When lead titanate (PbTiO$_3$) [R$\bar{3}$, No. 148] is calculated with r2SCAN shifted to the HSE06 gap, the n$_o$(589 nm) is 2.31 and the n (E ∥ c, λ = 589 nm) is 2.23. Experimentally, PbTiO3 (P4mm) has a refractive index of 2.793 (at 488 nm, in the basal plane, 298 K) and a refractive index of 2.7744 (at 488 nm, along c, 298 K).
We ran r2SCAN meta-GGA on SrGa2Ge2 [Pnma] and found that its interband ε$_2$ at 3 eV is 24 and its interband ε$_2$ at 5 eV is 7.4.